Simulation summary

Al<sub>2</sub>O<sub>3</sub> on (0001)-oriented Al<sub>0.25</sub>Ga<sub>0.75</sub>N, Al atom (bonded to 1 O at 1.81 Å and 3 N at 1.89 to 1.91 Å; 0.8 Å into the Al0.25Ga0.75N from the interface at the Ga face (0001) of Al0.25Ga0.75N) in a stack
functional: PBEsol ΔSCF on HSE06 geometries
remark: atoms' shifts narrowly missed their lab check; one small model of the interface; the glass has partly ordered; the frozen core made Al's shifts 12% off in test molecules
Al 2p chemical shift from the average binding energy in the bulk-like region of the Al<sub>0.25</sub>Ga<sub>0.75</sub>N: 0.29 eV
aluminum 2p binding energy shift excluding final-state effects, measured from the average line inside the Al<sub>0.25</sub>Ga<sub>0.75</sub>N: 0.10 eV
Al 2p final-state shift vs. the mean BE inside the Al<sub>0.25</sub>Ga<sub>0.75</sub>N layer: 0.19 eV

Pd_2 on α-Al<sub>2</sub>O<sub>3</sub>(0001) with 15.3 μ-OH per nm² (hydroxylated surface), unreacted with the surface
functional: HSE06+D3(BJ)//r²SCAN+rVV10
remark: the same calculation in r2SCAN+rVV10 missed its lab check
energy of the heaped or upright form less the flat-lying form: 0.08 eV

amorphous phase of In-Ga-Zn-O with 2:1:2 cation stoichiometry, O atom (bonded to 2 In and 1 Zn at 1.90 to 2.08 Å), defect-free, quenched sample 1
functional: HSE06 on r²SCAN geometries
remark: such values missed their lab check; a learned potential made the glass
¹⁷O quadrupolar coupling constant C_Q: 5.96 MHz

isolated neutral Xe–Ta diatomic system, lowest electronic state found, spin-unrestricted
functional: scalar-relativistic Hartree-Fock
remark: unlike r2SCAN's
N↑ − N↓ at 1.6 Å separation: 5
N↑ − N↓ at 3 Å separation: 5
N↑ − N↓ at 3.25 Å separation: 5

gas-phase reaction Si(NMe2)(OMe)3 → Si(NMe2)(OMe)2 + OMe
functional: ωB97M-V//PBE0-D3(BJ)
remark: not checked against measurements
BDE at 298 K: 513.3 kJ/mol
Gibbs energy change on reaction at 298 K and 1 bar: 460 kJ/mol
Gibbs energy change on reaction at 500 K and 1 bar: 422 kJ/mol
Gibbs energy change on reaction at 700 K and 1 bar: 384 kJ/mol

pristine MgO(100), surface Mg atom (bonded to 3 O, and to F of the adsorbate; 0.6 Å above the adsorbate-free surface's top heavy atom) beside reacted F2 (split into 2 × F (on Mg)), coverage 0.71 per nm²
functional: r²SCAN ΔSCF on r²SCAN+rVV10 geometries
remark: its lab check passed, but had no case like this; its calibration, in a metal, may not carry over; other products may be lower
Mg 2p3/2 core ionization energy (relative to the vacuum level of the surface with no adsorbate, calibrated using one experimental peak): 54.37 eV

α-quartz SiO<sub>2</sub>, H<sub>i</sub>–C<sub>O</sub>, charge +1, atom: Si with 3 O at 1.59 to 1.61 Å and 1 C at 1.87 Å, 1.9 Å from the defect
functional: r²SCAN
ground-state Bader charge of Si: 3.16 e
Bader charge difference Δq of Si (defective minus pristine crystal): -0.07 e

amorphous TiO<sub>2</sub> surface bearing 4.1 OH groups per nm², reaction [C5H7O2]* + HfCl4 → Cl* + [C5H7O2]HfCl3* at a full inhibitor layer of acetylacetone (enol) (bound by Hacac + OH* → C5H7O2* + H2O; 2.0 per nm²), less one molecule per cell,, 1.46 nm² cell
functional: ωB97M-V//r²SCAN+rVV10
remark: not checked against measurements; from a constrained structure, not a true saddle; one patch of a glass that a learned potential made
apparent barrier (transition state vs. separated reactants): -1.28 eV
E<sub>a</sub> from the adsorbed state: 0.62 eV

ZnInGaO<sub>4</sub> [R3m], point defect Pt<sub>Ga</sub>
functional: r²SCAN
nearest-neighbor Pt-O distance (charge state -1): 2.01 Å
off-center displacement of Pt (charge state -1): 0.51 Å

ZrSi<sub>2</sub> [Cmcm], point defect W<sub>Zr</sub>
functional: PBEsol
remark: not checked against measurements
relative formation energy of W (most stable site = 0) under extreme Zr-rich conditions, at which a native defect forms at no energy cost: 1.34 eV
relative formation energy of W (most stable site = 0) under extreme Si-rich conditions, at which a native defect forms at no energy cost: 0.00 eV
formation energy relative to the most stable W site, at the midpoint of the chemical potential range: 0.00 eV

product complex of the gas-phase reaction H2O + Si(OH)3(Si(OH)3) → SiH(OH)3 + Si(OH)4, singlet; second reactant: a molecular model of an oxygen vacancy, which is an Si-Si bond; surface modeled: silica
functional: PW6B95-D3(BJ)//ωB97X-D3(BJ)
remark: not checked against measurements
ΔH(298 K) relative to separated reactants: -173.8 kJ/mol

electron attachment to an isolated GeH<sub>3</sub>(CF<sub>3</sub>) molecule with dissociation into neutral GeH<sub>3</sub> and the CF<sub>3</sub>⁻ anion
functional: B2GP-PLYP-D3(BJ)//ωB97X-D3(BJ)
remark: not checked against measurements
minimum energy thermochemically required for the reaction at 0 K: 1.58 eV

beta-Si<sub>3</sub>N<sub>4</sub> (0001) (clean surface), Cl atom (in Cl3Si; bonded to Si; one of 2 alike) of reacted SiCl4 (split into Cl3Si (on N and Si) and Cl (on Si)), coverage 0.67 per nm²
functional: HSE06 ΔSCF on r²SCAN+rVV10 geometries
remark: not checked against measurements; the surface is metastable, as it has a lower form; other products may be lower
ΔBE(Cl 2p3/2) vs. Cl bonded to Si in SiCl<sub>4</sub>(g): -1.10 eV

4H-SiC [P6<sub>3</sub>mc], point defect Ni<sub>Si</sub>, 4H polytype, charge -1, spin 3/2, on the hexagonal site of Si, about C3v symmetry, nucleus: C with 4 Si at 1.87 to 1.90 Å, 4.76 Å from the atom with the most spin, mean of 6 alike
functional: r²SCAN on HSE06 geometries
local spin population from Voronoi analysis: 0.023 electrons

missing N atom near the interface of a SiO<sub>2</sub> film on GaN(1-100), 4.4 Å into the GaN from interface 2, at a site bonded to 4 Ga
functional: HSE06
remark: one site in one model; a metastable level; this method missed its lab check
+2/+1 trap level above the valence band edge of amorphous SiO<sub>2</sub>: 1.60 eV
trap level (+2/+1) below E<sub>C</sub> of a-SiO<sub>2</sub>: 5.87 eV

bare Pt(111), O atom (in C5MoO5; bonded to C; O-C 1.14 Å; one of 2 alike) of the adsorbed product of the step Mo(CO)6 → Mo(CO)5* + CO*, coverage 0.94 per nm²
functional: r²SCAN ΔSCF on r²SCAN+rVV10 geometries
remark: not checked against measurements; the program warned about the relaxation's electronic state; the product may have lower forms
O 1s binding energy plus the adsorbate-free surface's work function, minus the 1s binding energy of O bonded to C in gaseous hexacarbonylmolybdenum: -1.97 eV
initial-state part of the O 1s shift (relative to O bonded to C in gaseous hexacarbonylmolybdenum, after adding the adsorbate-free surface's work function): 0.32 eV
final-state (screening) part of the O 1s shift (relative to O bonded to C in gaseous hexacarbonylmolybdenum, after adding the adsorbate-free surface's work function): -2.29 eV

the gas-phase reaction MoOF2 → MoOF + F
functional: PBE0-D3(BJ)
heat of reaction, ΔH, at 298 K: 528.4 kJ/mol
molar reaction entropy at 298 K, 1 bar: 133 J/(mol K)

ionizing collision of an electron with a free CoFCl<sub>2</sub> molecule producing CoCl<sub>2</sub> + F⁺ + 2e
functional: PBE0-D3(BJ)//ωB97X-D3(BJ)
remark: not checked against measurements
minimum energy thermochemically required for the reaction at 0 K: 20.28 eV

oxygen vacancy defect in a monoclinic-phase ZrO<sub>2</sub>(010) capacitor with top and bottom TiN(001) electrodes and 5.5 more oxygen atoms per nm², 4.6 Å from the electrode's outer plane at interface 1, in the monoclinic ZrO2, at a site bonded to 3 Zr, 9.2×10¹³ per cm²
functional: HSE06
remark: one site in one model; includes a wider rearrangement of the stack; not checked against measurements
defect formation energy, E<sub>F</sub> set by the metal electrode, μ from the total energy of the O<sub>2</sub> molecule: 4.30 eV
gettering energy of this site's O into the electrode on an inner N site, the N moving towards the interface or into it (negative if exothermic): 3.38 eV
E<sub>scav</sub>(O), this site → pre-existing V_N in the electrode (negative = exothermic): -0.15 eV
relocation energy of oxygen from this site to the nearest interface (negative if favorable): 2.36 eV

the reaction chain-C6* → CCCCC* + C* on Al/Ir-terminated IrAl(110), chain-C6: a chain of bare carbon atoms
functional: RPBE//rev-vdW-DF2
activation energy (E<sub>a</sub>) relative to the adsorbed reactant state: 2.02 eV

diamond cubic Si, point defect V<sub>Si</sub>, charge +1, spin 1/2, about D2d symmetry, nucleus: Si with 4 Si at 2.34 to 2.39 Å, 2.35 Å from the atom with the most spin, mean of 8 alike
functional: HSE06
remark: the ground state is unsure; may not be the lowest state of this charge; not fully relaxed; not the lowest state that a search found; the isotropic part lacks core polarization
²⁹Si isotropic hyperfine coupling constant: -7.48 MHz
anisotropic ²⁹Si hyperfine constant b (A∥ = a + 2b): -2.67 MHz

the gas-phase dissociative ionization e⁻ + Zr(NMe2)2(OH)2 → Zr(NMe2)2(OH) + OH⁺ + 2 e⁻
functional: r²SCAN-D4//ωB97X-D3(BJ)
remark: not checked against measurements
minimum energy thermochemically required for the reaction at 0 K: 18.23 eV

wurtzite ZnO [P6<sub>3</sub>mc], point defect Rh<sub>Zn</sub>, net spin 1 μB at charge +2 and 2 μB at charge +1
functional: DD-r²SCAN
configuration coordinate displacement ΔQ for the +2/+1 transition: 2.46 amu^½ Å
largest atomic displacement between the +2 and +1 charge states: 0.23 Å

first transition state in the aqueous cleavage of the Ge-S bond of Ge(OH)3-SGeH3 (a cluster model of sulfur-passivated germanium) by acid hydrolysis with H3O⁺, 3 further explicit waters, etchant at 1 mol/L, associative path; at this point: Ge-O forms and 2 H transfers
functional: B3LYP-D4/C-PCM
interatomic distance r(Ge-S) for the bond to the departing group: 2.374 Å
magnitude of the imaginary frequency ν‡: 469 cm^-1
length of the forming Ge–O bond: 2.085 Å
forming bond–leaving group bond angle: 176 degrees

BaNiO3-type BaZrSe<sub>3</sub>, r2SCAN structure
functional: LAK
remark: without dispersion, so weakly bound layers or chains may lie too far apart; its Fermi surface is small, so slight doping could change this greatly; it has a gap, or nearly one, in some functional, so may be no metal
areal ballistic conductance for transport normal to the (0001) plane: 0.00179 ×10¹⁵ S/m²
areal ballistic conductance for transport normal to the (10-10) plane: 0.00271 ×10¹⁵ S/m²
areal ballistic conductance for transport normal to the (11-20) plane: 0.00272 ×10¹⁵ S/m²
areal ballistic conductance for transport normal to the (10-11) plane: 0.00228 ×10¹⁵ S/m²

bare Mo(110), reaction C2H3O* + H2O → C2H4O + OH* at a full inhibitor layer of acetic acid (bound by AcOH → C2H3O* + O* + ½ H2; 3.9 per nm²), 1.54 nm² cell, gas at 10 Pa
functional: transition-state theory on rev-vdW-DF2//r²SCAN+rVV10
remark: r2SCAN+rVV10 missed its lab check on layers' densities and losses
Arrhenius activation energy of the surface reaction starting from the adsorbed state at 250 °C: 0.69 eV
lg(k/s⁻¹) for the reaction starting from the adsorbed state, 250 °C: 3.4
decadic logarithm of the reverse reaction rate constant, k in s⁻¹, at 250 °C: 6.3
Arrhenius activation energy for product desorption into the gas phase at 250 °C: 1.01 eV
base-10 logarithm of the product desorption rate constant in s⁻¹ at 250 °C: 8.8
log10 of the reactive sticking probability at 250 °C: -8.4

gas-phase reaction NbCl5 + NH3 → NbCl4(NH2) + HCl
functional: ωB97M-V//PBE0-D3(BJ)
remark: not checked against measurements
ΔrH(298 K): 13.9 kJ/mol
Gibbs energy change on reaction at 298 K and 1 bar: 13 kJ/mol
Gibbs energy change on reaction at 500 K and 1 bar: 12 kJ/mol
Gibbs energy change on reaction at 700 K and 1 bar: 10 kJ/mol

amorphous HfO<sub>2</sub> surface bearing 6.7 OH groups per nm², tetrakis(dimethylamido)hafnium adsorbed on a full inhibitor layer of bis(dimethylamino)dimethylsilane (bound by SiMe2(NMe2)2 + H* → SiC4H12N* + C2H7N; 1.7 per nm²), 1.19 nm² cell
functional: ωB97M-V//r²SCAN+rVV10
remark: not checked against measurements; one patch of a glass that a learned potential made
E<sub>ads</sub> of the molecule (negative = bound): -1.04 eV

the gas-phase dissociative electron attachment e⁻ + InH2F → InHF⁻ + H
functional: CCSD(T)//ωB97X-D3(BJ)
remark: not checked against measurements
minimum energy thermochemically required for the reaction at 0 K: 0.91 eV

anatase TiO<sub>2</sub>:Zn,F (1 Zn replacing Ti, 2 F replacing O, 8-formula-unit cell), lowest arrangement found, stress-free, space group P-42m, the ideal anatase cell's axes a ≤ b
functional: PBEsol on r²SCAN+rVV10 geometries
remark: this method missed its lab check
ion-clamped dielectric constant in the a direction: 5.89
ε^∞_bb: 5.89
clamped-ion dielectric constant in the c direction: 5.83

hexagonal GaN, point defect Nb<sub>Ga</sub>, net spin 0 μB at charge +2 and 1 μB at charge +1
functional: HISS + one-dimensional multiphonon theory with HSE06 coupling
remark: from an extrapolated curve; other routes probably dominate; such values missed their lab check badly, and real capture can be far faster
direct MPE electron capture cross section at 300 K (initial charge +2): 7.1e-19 cm²

2H-AlN, H<sub>i</sub>–H<sub>i</sub>, in its lowest form at each charge
functional: HSE06
remark: not checked against measurements
ΔE<sub>f</sub> (q = 0) at a hydrostatic volume change ΔV/V<sub>0</sub> = -1.5%: 92 meV
ΔE<sub>f</sub> (q = 0) at a hydrostatic volume change ΔV/V<sub>0</sub> = +1.5%: -89 meV
ΔE<sub>form</sub> (-2% biaxial strain, (001) plane, q = 0): 163 meV
ΔE<sub>form</sub> (+2% biaxial strain, (001) plane, q = 0): -163 meV
strain-induced shift in formation energy for the lowest-energy defect orientation, uniaxial stress along [100], -1% strain, q = 0: 28 meV
strain-induced shift in formation energy for the lowest-energy defect orientation, uniaxial stress along [100], +1% strain, q = 0: -30 meV